r2SCAN ΔSCF run on amorphous InGaZnO4 (cooled at 3 K/ps), O atom (of those within 4 Å) whose 1s level changes most at an O vacancy holding one H (charge -1; with two electrons trapped on metals) (remark: not checked against measurements; a learned potential made the glass; some sites may ionize in a larger cell; some sites include a lasting rearrangement of the glass; most sites are probably less stable than at charge +1) finished: scatter (1σ) of the core-level O 1s binding-energy shift (over 19 sites) = 0.42 eV
r2SCAN ΔSCF run on amorphous In-Zn oxide (In:Zn = 1:5), O atom (of those within 4 Å) whose 1s level changes most at an O vacancy holding one H (charge +1) (remark: not checked against measurements; a learned potential made the glass; some sites include a lasting rearrangement of the glass) finished: scatter (1σ) of the core-level O 1s binding-energy shift (over 6 sites) = 0.48 eV
r2SCAN ΔSCF run on amorphous In-Ga-Zn oxide (In:Ga:Zn = 1:3:2), O atom (of those within 4 Å) whose 1s level changes most at an O vacancy holding one H (charge +1) (remark: not checked against measurements; a learned potential made the glass) finished: scatter (1σ) of the core-level O 1s binding-energy shift (over 17 sites) = 0.45 eV
HSE06 ΔSCF on r2SCAN geometries run on amorphous 1:4:1 indium-gallium-zinc oxide, hydroxyl's O at interstitial H (charge -1; with two electrons trapped on metals) (remark: a learned potential made the glass; some sites may ionize in a larger cell; some sites include a lasting rearrangement of the glass; most sites are probably less stable than at charge +1) finished: scatter (1σ) of the core-level O 1s binding-energy shift (over 8 sites) = 0.53 eV
LAK ΔSCF on r2SCAN geometries run on amorphous form of Ga2O3, hydroxyl's O at interstitial H (charge -1; with two electrons trapped on metals) (remark: a learned potential made the glass; most sites include a lasting rearrangement of the glass; most sites are probably less stable than at charge +1) finished: scatter (1σ) of the core-level O 1s binding-energy shift (over 16 sites) = 0.58 eV
r2SCAN ΔSCF run on amorphous 1:1:4 indium-gallium-zinc oxide, hydroxyl's O at interstitial H (charge -1; with two electrons trapped on metals) (remark: a learned potential made the glass; most sites may ionize in a larger cell; some sites aren't minima in HSE06; some sites include a lasting rearrangement of the glass; most sites are probably less stable than at charge +1) finished: scatter (1σ) of the core-level O 1s binding-energy shift (over 16 sites) = 0.57 eV
LAK ΔSCF on r2SCAN geometries run on amorphous 1:2:1 indium-gallium-zinc oxide, hydroxyl's O at interstitial H (charge -1; with two electrons trapped on metals) (remark: a learned potential made the glass; some sites may ionize in a larger cell; most sites include a lasting rearrangement of the glass; most sites are probably less stable than at charge +1) finished: scatter (1σ) of the core-level O 1s binding-energy shift (over 16 sites) = 0.57 eV
HSE06 ΔSCF on r2SCAN geometries run on amorphous 3:1:2 indium-gallium-zinc oxide, hydroxyl's O at interstitial H (charge +1) (remark: a learned potential made the glass; some sites aren't minima in HSE06; some sites include a lasting rearrangement of the glass) finished: scatter (1σ) of the core-level O 1s binding-energy shift (over 22 sites) = 0.36 eV